First-principles data

At the r2SCAN-D4//PBE0-D3(BJ) level, the gas-phase reaction TeH(NEtMe) → TeH(NHMe) + C2H4 (remark: not checked against measurements) shows a reaction enthalpy at 298 K of 85.8 kJ/mol.
According to PBE0-D3(BJ)//ωB97X-D3(BJ), the gas-phase insertion reaction of SiF₂ with MoCl₄ giving Mo(SiClF₂)Cl₃ (remark: the same calculation in ωB97M-V missed its lab check on transition metals' reaction enthalpies) has an enthalpy of reaction at 298 K of -163.0 kJ/mol.
According to ωB97M-V//ωB97X-D3(BJ), the gas-phase oxidative addition Rh(acac)(CO) + CH3OH → RhH(CH3O)(acac)(CO) (acac: acetylacetonate) (remark: this method missed its lab check on transition metals' reaction enthalpies; a species has a lower, rearranged form) has an enthalpy of reaction at 298 K of -27.9 kJ/mol, a ΔrG(100 °C, 1 bar) of 35.1 kJ/mol, a ΔrG(200 °C, 1 bar) of 52.3 kJ/mol, a ΔrG(300 °C, 1 bar) of 69.3 kJ/mol and a ΔrG(400 °C, 1 bar) of 86.2 kJ/mol.
At the rev-vdW-DF2//PBE0-D3(BJ) level, the gas-phase reaction WOF → WF + O (remark: not checked against measurements) shows a reaction enthalpy at 298 K of 802.8 kJ/mol.
According to r2SCAN-D4//ωB97X-D3(BJ), the gas-phase ligand exchange MoH2Cp2 + Al(C2H5)3 → MoH(C2H5)Cp2 + AlH(C2H5)2 (remark: not checked against measurements) has an enthalpy of reaction at 298 K of 68.1 kJ/mol.
According to ωB97M-V//PBE0-D3(BJ), the gas-phase reaction Al(N(CH3)2)2(MeCp) → Al(N(CH3)2)2 + MeCp (remark: not checked against measurements) has a reaction enthalpy at 298 K of 328.1 kJ/mol.
According to PBE0-D3(BJ)//ωB97X-D3(BJ), the gas-phase ligand exchange NbCl5 + BH3 → NbHCl4 + BH2Cl (remark: not checked against measurements) has an enthalpy of reaction at 298 K of 0.2 kJ/mol.
At the ωB97M(2)//PBE0-D3(BJ) level, the gas-phase reaction Mo(Me-amd)3 + H2 → MoH(Me-amd)2 + HMe-amd (Me-amd: N,N'-dimethylacetamidinato) (remark: not checked against measurements) shows a reaction enthalpy at 298 K of 144.1 kJ/mol.
According to ωB97M-V//PBE0-D3(BJ), the gas-phase reaction MoCl4(thf)2 + SiH4 → MoHCl3(thf)2 + SiH3Cl (thf: tetrahydrofuran) (remark: not checked against measurements) has a reaction enthalpy at 298 K of 33.5 kJ/mol, a G(products) − G(reactants) at 298 K and 1 bar of 22 kJ/mol, a G(products) − G(reactants) at 500 K and 1 bar of 15 kJ/mol and a G(products) − G(reactants) at 700 K and 1 bar of 8 kJ/mol.
According to r2SCAN-D4//ωB97X-D3(BJ), the gas-phase reaction between OsO₄ and NH₃ yielding the addition product OsO₂(NH₂O)(OH) (remark: not checked against measurements) has an enthalpy of reaction at 298 K of 141.2 kJ/mol.
At the optB88-vdW//PBE0-D3(BJ) level, the gas-phase reaction IrH(PF3)4 → IrH(PF3)3 + PF3 (remark: not checked against measurements) shows a reaction enthalpy at 298 K of 134.2 kJ/mol.
At the CCSD(T)//PBE0-D3(BJ) level, the gas-phase reaction CH3C(O)CHO → CH3CO + HCO (remark: not checked against measurements) shows a reaction enthalpy at 298 K of 300.0 kJ/mol.